{"compound": "CaPd", "space_group": "Pm-3m", "system": "on the lattice of CaHg", "method": "LDA", "DOS within ~0.2 eV of E_F [states/eV per atom]": 0.417}